Calculated properties

## Y2CN2O2 [#194]
r2SCAN results
a-axis length: 3.706 angstrom
c lattice constant: 16.38 angstrom
mass per unit volume: 4.258 g/cm³
mean distance to the closest neighbouring atom: 1.798 angstrom